Computed values

When an O vacancy with added N near the interface of amorphous Al2O3 on amorphous InGaZnO4 (1.6 Å into the amorphous InGaZnO4 from interface 2) is calculated with TASK (remark: one site in one model; a metastable level in HSE06; the glass itself may hold the carrier; includes a wider rearrangement of the stack; an unsure charge correction; the same calculation in HSE06 missed its lab check), the defect level (+4/+3) above EV of a-InGaZnO4 is 1.89 eV.
When oxygen-vacancy–sulfur complex near the amorphous SiO2/amorphous InGaZnO4 interface (model no. 2) (0.4 Å into the amorphous SiO2 from interface 1) is calculated with HISS (remark: one site in one model; the defect moves or rebonds away from this site; includes a wider rearrangement of the stack; the same calculation in HSE06 missed its lab check), the defect level (+3/+2) above EV of a-InGaZnO4 is 1.47 eV.
When interstitial O near the a-HfO2/a-InGaZnO4 interface (1.1 Å into the amorphous InGaZnO4 from interface 1, bonded to 1 Hf + 1 O + 1 Zn at charge +2, bonded to 2 In + 1 Zn at charge -2) is calculated with HSE06 (remark: one site in one model; a metastable level; includes a wider rearrangement of the stack; the defect moves or rebonds away from this site; this method missed its lab check), the defect level (+1/0) above EV of a-InGaZnO4 is 1.16 eV, the CTL (+1/0) depth below the a-InGaZnO4 CBM is 1.46 eV, the defect level (+1/0) above EV of a-HfO2 is 0.90 eV and the CTL (+1/0) depth below the a-HfO2 CBM is 4.65 eV.